First-principles data

Y4O4TeSe [Cmmm]
functional: MACE-MPA-0 (machine-learned potential)
elastic-constant Debye temperature TD: 258.3 K

cotunnite-type CaH2, neutral O interstitial, supercell size: 48 atoms, chemical potential limit: H-rich
functional: LAK
remark: doubtful: it includes the strain energy of another functional's geometry
formation energy: -3.9 eV

ordered AgPTe1.5S1.5 [Cm]
functional: PET-OMat-S (machine-learned potential)
enthalpy of formation: 0.0 eV per atom

ZrSi2(001) [Fddd], film thickness 8.9 Å
functional: RPBE
electronic density of states near the Fermi level (within about 0.2 eV): 0.558 states/eV per atom

ordered Ga0.75Al0.25As0.5Sb0.5 [Pmm2], neutral Ga-site vacancy (site 2 of 3), supercell of 32 atoms
functional: PBE+D3(BJ)
theoretical HOMO-LUMO gap: 0.000 eV

NbS(11-20) [P-6m2], film thickness 8.2 Å
functional: WC
remark: doubtful: it includes the strain energy of another functional's geometry
surface energy σ: 1.5 J m-2

TiSiO4 [Pmn21], (100) surface, 8.5 Å film
functional: DFT-r2SCAN
theoretical smallest valence-to-conduction band gap at the same k-point: 2.549 eV

LiCl [Immm], S dopant on a Cl site, 1-in-27 doping, with +1.5% equibiaxial strain parallel to (110)
functional: r2SCAN+rVV10
substitutional energy: 3.4 eV

wurtzite AlP [P63mc], (10-10) surface, 6.7 Å film
functional: AM05
IP: 5.7 eV

BaCuNiAs2 [I-4m2]
functional: DFT-PBE
mean atomic volume: 21 Å3/atom

vacancy-ordered double perovskite Cs2PtCl6, neutral Pt-site vacancy, supercell of 36 atoms
functional: DFT (LDA)
total magnetization of the cell: 4.002 μ_B
largest local magnetic moment (spin contribution): 0.622 μ_B

GeSb2Se4 [R3m], 2D sheet, 1 ML
functional: DFT (LDA)
remark: doubtful
IP: 5.7 eV

Mn3AlC [Pm-3m]
functional: optB88-vdW
electronic density of states near the Fermi level (within about 0.4 eV): 0.990 states/eV per atom
spin polarization near the Fermi level: -36.00 %
largest local magnetic moment (spin contribution): 2.144 μ_B
measured: ordered moment = 1.25 μB (perovskite type, for Mn)

SnGe2N4 [Imma]
functional: DFT-PBEsol
unit-cell parameter a: 6.010 Å
b: 6.050 Å
c lattice constant: 8.504 Å
mass density: 6.873 g/cm3
mean nearest-neighbour distance: 1.961 Å
average bond length from Sn to its 6 closest atoms: 2.131 Å

ordered Sn0.75Si0.25O2 [Immm], neutral Sn-site vacancy (site 2 of 2), 36-atom host supercell, chemical potentials taken from the elemental phases
functional: MACE-MPA-0 (machine-learned potential)
formation energy: 9.9 eV

Al(110) [Fm-3m], film thickness 8.5 Å
functional: DFT-PBEsol
mean nearest-neighbour distance: 2.770 Å
geometric slab thickness excluding atomic radii: 6.909 Å
shortest interatomic distance: 2.764 Å

zinc-blende InSb [F-43m], (110) surface, 6.8 Å film
functional: DFT (LDA)
electron affinity: 4.7 eV
measured: electron affinity = 4.59 eV (single crystal, (110) face, photoelectric threshold minus gap)

Fe2PCl [P4mm], 2D sheet, 2 ML
functional: rev-vdW-DF2
remark: doubtful
cleavage energy: 0.5 J m-2

HfPtS4 [P2/m], sheet, 3 layers
functional: DFT-HSE06
remark: doubtful: the cells may differ in a second way, such as a distortion that only some of them made, so their differences needn't come from the stated change
IP: 6.5 eV

GaAl2P2As [Imm2]
functional: SCAN
theoretical maximum gap around the Fermi energy: 1.717 eV
theoretical HOMO-LUMO gap: 1.717 eV

tetragonal YBa2Cu3O6(101), film thickness 3.7 Å
functional: DFT-PBE
work function: 4.0 eV

ilmenite-type MnSnO3 [R-3], neutral Mn-on-Sn antisite, 40-atom cell, from the pure elements
functional: AM05
remark: doubtful: it includes the strain energy of another functional's geometry
formation energy: -0.1 eV

ordered AlP0.5As0.5(11-20) [R3m], film thickness 7.9 Å
functional: DFT-PBEsol
IP: 5.6 eV

BaFe2PbO6 [P4/mmm], F dopant on an O site (6-fold site), x_F = 8.33%
functional: DFT-PBEsol
unit-cell parameter a: 3.853 Å
c lattice constant: 7.944 Å
average of the 2 shortest interatomic distances from the doping site: 2.178 Å
relative change in volume per atom: 1.323 %